InNi2ZrCd (Cmmm, orthorhombic), +0.5% uniaxial strain along [001] by PBEsol => atomic volume 16.6 Å³ per atom